SCAN+rVV10 predicts that MoS3SeV [P3m1] has a mean density of states in a window of roughly ±0.2 eV centred on E_F of 0.198 states/eV per atom, a spin polarization near the Fermi level of -67.08 % and a largest single-site spin moment (m_max) of 0.985 μB.